First-principles data

We ran HSE06 on polar Pca2₁ ZrO2 with cation-site fractions of 3.12% Ca and 6.25% Ta (zero stress, one Zr29Ta2CaO64 special quasirandom structure (SQS)) and found that its mean static permittivity (at fixed strain) is 25.2, its static permittivity along the long axis a (at fixed strain) is 21.3, its static permittivity along b (at fixed strain) is 27.6 and its static permittivity along the polar axis c (at fixed strain) is 26.6. When polar o-ZrO2 with 12.5% of the cations replaced by Yb and 3.12% of the O sites left vacant as compensation (zero stress, one Zr28Yb4O62 special quasirandom structure (SQS)) is calculated with LDA (remark: the polar phase is strongly distorted; linear only in small fields; the atoms moved further after the cell was relaxed, which leaves some stress), the mean static permittivity (at fixed strain) is 34.2, the static permittivity along the long axis a (at fixed strain) is 22.3, the static permittivity along b (at fixed strain) is 27.8 and the static permittivity along the polar axis c (at fixed strain) is 52.4. We ran r2SCAN on m-Hf0.5Zr0.5O2 (space group P21/c) with uncompensated oxygen vacancies at 1.56% of oxygen sites (epitaxially strained to the (001) plane of the polar phase at +2% biaxial strain, in its own lowest-energy orientation, single Hf16Zr16O63 SQS) (remark: not checked against measurements) and found that its mean static permittivity (at fixed strain) is 18.7, its static permittivity normal to the film (at fixed strain, with its long axis in the film's plane and its twofold axis in the film's plane) is 21.4, its mean optical permittivity is 4.85, its lowest principal static permittivity (at fixed strain) is 15.7, its middle principal static permittivity (at fixed strain) is 19.0 and its highest principal static permittivity (at fixed strain) is 21.5. When polar o-Hf0.5Zr0.5O2 with 12.5% of the cations replaced by In and 3.12% of the O sites left vacant as compensation (zero stress, one Hf14Zr14In4O62 special quasirandom structure (SQS)) is calculated with r2SCAN, the mean static permittivity (at fixed strain) is 26.4, the static permittivity along the long axis a (at fixed strain) is 20.0, the static permittivity along b (at fixed strain) is 25.8 and the static permittivity along the polar axis c (at fixed strain) is 33.5.